We ran transition-state theory on RPBE with PBEsol's prefactor on an individual Ni atom on the (10-10) surface of Ru (remark: the same calculation in r2SCAN+rVV10 missed its lab check on barriers; the program warned about an electronic state; the slab's magnetism may be an artefact) and found that its rate per path of hopping in the easiest direction (25 °C) is 1.2e+07 s⁻¹, its rate per path of hopping in the easiest direction (100 °C) is 1.6e+08 s⁻¹, its rate per path of hopping in the easiest direction (250 °C) is 3e+09 s⁻¹ and its rate per path of hopping in the easiest direction (400 °C) is 1.5e+10 s⁻¹.